Simulation summary

According to DFT-r2SCAN, Y3CSb [P4/mbm] has a DOS-weighted average of E − EF over occupied Sb 5p states of -3.58 eV.